Computed values

formula; space group; case; functional; remark; result
scandium(III) nitride (ScN); Fm3̄m, cubic; in shear on (110) along [1-10], other stresses relaxed; DFT-r2SCAN; past the first instability in r2SCAN; "length of the most stretched Sc–N bond at 28% shear strain 2.714 angstrom; length of the most stretched Sc–N bond at 31.5% shear strain 2.785 angstrom; length of the most stretched Sc–N bond at 35% shear strain 2.856 angstrom"
monoclinic zirconium(IV) oxide; -; pair made of La at the Zr position and N at the O position (LaZr–NO), charge +1, spin 1/2, on the O site with 3 Zr at a mean 2.09 Å, about C1 symmetry, nucleus: Zr with 6 O at 2.06 to 2.29 Å and 1 N at 2.31 Å, 2.31 Å from the atom with the most spin; PBEsol on HSE06 geometries; the isotropic part lacks core polarization; ⁹¹Zr anisotropic hyperfine coupling constant b (A∥ = a + 2b) 0.48 MHz
amorphous indium gallium oxide with an atomic In:Ga ratio of 1:1; -; "O atom (bonded to 3 In; 3.19 Å from the defect) at an O vacancy with one H 2.6 Å away (charge -1; as H on metal; the missing O was bonded to 2 In and 1 Ga; the metals nearest to the vacant site are Ga at 1.6 Å, In at 1.9 Å, In at 2.0 Å, Ga at 3.6 Å and In at 3.7 Å)"; HSE06 on r2SCAN geometries; "such values missed their lab check; a learned potential made the glass; metals trap two of the electrons, and in HSE06 such forms are almost never as stable as charge +1"; ¹⁷O quadrupolar coupling constant C_Q 6.38 MHz
a free-standing (100) film of 6 cation layers cut from polar orthorhombic (Pca21) ZrO2; -; polar axis c, 1×2 cell, bare, doped with 2 Lu for Zr and 1 O vacancy per 51 Å² cell, dopants in the second cation layer; r2SCAN on r2SCAN+rVV10 geometries; "not checked against measurements; the doped film is only metastable"; "solution energy of lutetium for host + bixbyite Lu₂O₃ → Lu-doped host + monoclinic ZrO₂ 0.496 eV per Lu; doping-induced change in the vacuum level difference (dopant-side surface minus opposite surface) -0.34 eV"
hexagonal La2O3; P-3m1; Ge on La's site next to Si on La's site, charge +1, spin 1/2, about C1 symmetry, nucleus: La with 7 O at 2.33 to 2.76 Å, 3.44 Å from the atom with the most spin, mean of 2 alike; DFT-HSE06; this charge is never the stable one; "Voronoi spin population of the atom 0.002 electrons; f-projected spin magnetization within the atom's PAW sphere 0.001 electrons"
vapor-phase conversion of ScBr₃ to Sc(CH₃C(O)O)Br₂ by protonolysis with CH₃C(O)OH (byproduct HBr); -; -; transition-state theory with Eckart tunneling on PBE0-D3(BJ)//ωB97X-D3(BJ); "the same calculation in ωB97M-V missed its lab check on rates; in ωB97M-V at 300 °C it's limited by collisions, so only an upper bound; overstated, as the saddle lies below the reactants"; "log₁₀[k_∞(100 °C)/(cm³ molec⁻¹ s⁻¹)] -9.5; log₁₀[k_∞(200 °C)/(cm³ molec⁻¹ s⁻¹)] -9.5; log₁₀[k_∞(300 °C)/(cm³ molec⁻¹ s⁻¹)] -9.4; log₁₀[k_∞(400 °C)/(cm³ molec⁻¹ s⁻¹)] -9.5"
α-Al2O3; R-3c; Ge on Al's site next to interstitial O, charge 0, spin 1/2, about C1 symmetry, nucleus: Al with 7 O at 1.85 to 2.15 Å, 1.87 Å from the atom with the most spin; r2SCAN on HSE06 geometries; this charge is never the stable one; "²⁷Al quadrupolar coupling constant 2.28 MHz; Voronoi spin population of the atom -0.007 electrons"
amorphous Ga-Zn oxide (Ga:Zn = 1:1); -; "O atom (bonded to 2 Ga and 1 Zn; to 1 Ga and 2 Zn without the defect; 3.66 Å from the defect) at an O vacancy (charge +2; the missing O was bonded to 4 Zn; nearest metals Zn at 2.3 Å, Zn at 2.5 Å, Zn at 2.7 Å, Zn at 2.7 Å and Ga at 3.3 Å)"; LAK on r2SCAN geometries; "such values missed their lab check; a learned potential made the glass"; ¹⁷O quadrupolar coupling constant C_Q 3.62 MHz
reaction of SiF₃–NHCH₃ (model compound for SiCN) with HF and the H₃O⁺ ion that cleaves the Si–N linkage in water; -; 3 further explicit waters, etchant at 1 mol/L, its parts already together, associative path; LC-ωPBE-D3(BJ)/SMD//B3LYP-D4; this method missed its lab check; "free energy of the pre-reaction complex with respect to the isolated reactants at 25 °C 38.9 kJ/mol; free-energy difference at 25 °C (first intermediate, an adduct, minus separated reactants) -30.6 kJ/mol; Gibbs free energy of the second intermediate (adduct) relative to the separated reactants at 25 °C -73.1 kJ/mol; ΔG(TS3, Si–N cleavage + H transfer) vs. separated reactants at 25 °C 6.2 kJ/mol; product-complex free energy at 25 °C, referenced to the free reactants -109.8 kJ/mol"
Cl/Ge(100) at a coverage of 6.3 nm⁻² (substrate initially bare with p(2×2) buckled dimers); -; recoil ejection of Cl from the surface, kick along the outward normal to the Cl atom, which has 1 Cl-Ge bond to the surface and is outermost, 1.28 nm² cell at 0 K; HSE06 on r2SCAN geometries; the same calculation in r2SCAN missed its lab check on differences between elements' cohesive energies; vertical dissociation energy for removing a neutral chlorine atom at fixed geometry 3.50 eV
aqueous-phase [Ti(C₂H₃O₃)(OH)(H₂O)₄]2+; -; "octahedral, singlet, ligand bound by 1 alcohol O, protonated at carboxyl O; ligand, in any protonation state: glycolate"; ωB97M-V/SMD//B3LYP-D4 with 12 explicit outer waters; -; total intrinsic atomic orbital (IAO) charge on the outer waters 0.79 e
hafnium(IV) silicate (HfSiO₄); I4₁/amd, tetragonal; pair made of La at the Hf position and a vacant O site (LaHf–VO), charge 0, spin 1/2, about Cs symmetry, nucleus: O with 1 Si at 1.61 Å and 2 Hf at 2.21 to 2.25 Å, 1.61 Å from the atom with the most spin; DFT-HSE06; this charge is never the stable one; "principal component of A(¹⁷O) with the smallest absolute value -43.0 MHz; ¹⁷O principal hyperfine coupling constant (middle by magnitude) -44.4 MHz; ¹⁷O HFC principal value A_ii (greatest in magnitude) -86.1 MHz; A_iso^core(¹⁷O) 10.3 MHz"
amorphous indium gallium zinc oxide with an atomic ratio of In:Ga:Zn = 1:4:1; -; O atom (neighbours Ga at 1.80 Å (which has 4 O), Zn at 1.94 Å (4 O), In at 2.09 Å (5 O)), defect-free, quenched sample 5, 1 eV broadening, energy scale calibrated to ZnO's measured peak; LAK with a full core hole on r2SCAN geometries; "such values missed their lab check; a learned potential made the glass"; "oxygen K-edge XAS onset (0.25 Mb cross-section threshold) 532.08 eV; O K-edge XAS intensity-weighted average energy (IWAE, 528–548 eV) 538.56 eV; energy of the 1st of 2 peaks in the oxygen K-edge X-ray absorption spectrum 534.2 eV; energy of the 2nd of 2 peaks in the O K-edge XANES 538.1 eV"
cobalt monosilicide (CoSi); P2₁3, cubic; B20 structure, in shear on (001) along [100], other stresses relaxed; DFT-r2SCAN; -; "shear component of the Cauchy stress at an imposed shear strain of 1.4% 1.89 GPa; shear component of the Cauchy stress at an imposed shear strain of 3.5% 4.71 GPa; shear component of the Cauchy stress at an imposed shear strain of 7% 9.22 GPa; shear component of the Cauchy stress at an imposed shear strain of 10.5% 13.3 GPa; shear component of the Cauchy stress at an imposed shear strain of 14% 16.6 GPa; shear component of the Cauchy stress at an imposed shear strain of 17.5% 18.7 GPa"
anatase TiO2; I41/amd; Ni on Ti's site, charge +1, spin 1/2, about Cs symmetry, nucleus: O with 1 Ni at 1.84 Å and 2 Ti at 1.95 to 1.97 Å, 3.65 Å from the atom with the most spin; r2SCAN on HSE06 geometries; "a lower, rearranged state exists; in a test radical the isotropic part was over 25% off the all-electron value"; "isotropic ¹⁷O HFCC 6.27 MHz; anisotropic ¹⁷O hyperfine coupling constant b (A∥ = a + 2b) 3.36 MHz"
metal-ferroelectric-metal stack of (111)-oriented Pca2_1 HfO₂ and Ag(111) electrodes at zero bias; -; 6 cation planes thick, fcc Ag strained to fit the film, abrupt single-domain model, polarization counted from cubic fluorite; PBEsol on r2SCAN+rVV10 geometries; "the same calculation in HSE06 missed its lab check; the electrode is strained by up to 7.0%; an electrode reconstructed"; "conduction-band offset from the electrode Fermi level (P away from the interface) 1.72 eV; φ_Bn at the interface where P points from the film into the electrode 1.13 eV; hole SBH at the interface on the tail side of the polarization vector 2.63 eV; hole barrier Φ_h at the interface with positive bound polarization charge 3.22 eV"
bimolecular oxidative-addition reaction between Rh(CH₂CHCH₂)(CO)(g) and HF(g) producing RhH(CH₂CHCH₂)F(CO)(g); -; -; ωB97X-D3(BJ); -; Hirshfeld charge on Rh in the product 0.40 e
thermal ALD of platinum on the (111) surface of Pt from trimethyl(cyclopentadienyl)platinum(IV) and then O₂; -; doses: 10 Pa for 2 s then 100 Pa for 10 s, with 5 s purges; a mean-field microkinetic model on rev-vdW-DF2 (worse than guessing on published processes); "this model missed its lab check; the precursor already loosens a ligand as it lands; the model has no sink for the precursor's carbon, so any that stays limits growth; the precursor may go on decomposing, so the real window may end far lower; the film may be impure"; ALD window lower temperature limit, 50–400 °C scan 225 °C
β-Ga2O3; C2/m; S on O's site, on the O site with 3 Ga neighbours at a mean 1.91 Å, net spin 1 μB at charge +1 and 0 μB at charge 0; r2SCAN + one-dimensional multiphonon theory with HSE06 coupling; "one charge is never the lowest (negative U); the host also self-traps holes; from an extrapolated curve; near or past the s-wave limit, so it only shows fast capture; such values missed their lab check badly, and real capture can be far faster"; direct NMP hole capture cross section, 300 K, charge state 0 5.2e-15 cm²
β-phase Si₃N₄(0001) at coverages of 6.0 NH₂ nm⁻² and 6.0 NH nm⁻²; -; reaction N-H* + SiHMe3 → N-SiMe3* + H2 (first ligand exchange), 1.50 nm² cell; HSE06-D3(BJ)//r2SCAN+rVV10; not checked against measurements; "adsorption energy prior to reaction (negative values indicate binding) -0.42 eV; E(separated products) − E(separated reactants) -0.79 eV; ΔE_rxn from separated reactants to products still adsorbed on the surface -0.84 eV; gaseous product desorption energy 0.05 eV"
clean (111) surface of copper; -; intact adsorbed Ti(OMe)4, coverage 1.14 per nm²; r2SCAN on r2SCAN+rVV10 geometries; -; Φ (with adsorbate) 3.62 eV
amorphous indium gallium zinc oxide with an atomic ratio of In:Ga:Zn = 10:1:1; -; "O atom (bonded to 3 In and 1 Ga; 3.59 Å from the defect) at interstitial H (charge -1; as a hydroxyl; nearest metals In at 2.7 Å, In at 2.8 Å, In at 2.8 Å, In at 3.0 Å and In at 3.0 Å)"; DFT-r2SCAN; "not checked against measurements; a learned potential made the glass; metals trap two of the electrons, and in HSE06 such forms are almost never as stable as charge +1; includes a lasting rearrangement of the glass; without the cell's charged background, about 0.2 eV higher per unit of positive charge; with the core hole its sign may differ"; "O 1s XPS binding energy shift (initial-state approximation) referenced to the mean of all O sites in the defect-free film 0.39 eV; O 1s binding energy shift in the initial-state approximation, relative to the same atom without the defect -0.10 eV"
diamond cubic elemental silicon; Fd3̄m, cubic; pair made of a substitutional In impurity and a substitutional Sn impurity (InSi–SnSi), net spin 1 μB at charge 0 and 0 μB at charge -1; DD-r2SCAN; "the pair isn't bound at some charges; such barriers missed their lab check, and real ones can be far lower"; "non-radiative electron-capture barrier by Marcus theory, starting from charge state 0 0.79 eV; Marcus barrier for hole capture in charge state -1 0.11 eV"
α-cristobalite SiO₂(101) slab with 4.9 single Si–OH groups per square nanometer of surface; -; "reaction O-Zr(C5H5)(NMe2)2* + H2 → O-ZrH(C5H5)(NMe2)* + HNMe2 (co-reactant's ligand exchange; following O-H* + ZrCp(NMe2)3 → O-Zr(C5H5)(NMe2)2* + HNMe2; the grafted Zr is bonded to one O of the surface), 1.63 nm² cell"; RPBE//r2SCAN+rVV10; not checked against measurements; "adsorption energy prior to reaction (negative values indicate binding) 0.10 eV; energy of the separated products relative to the separated reactants for the best site identified 0.35 eV"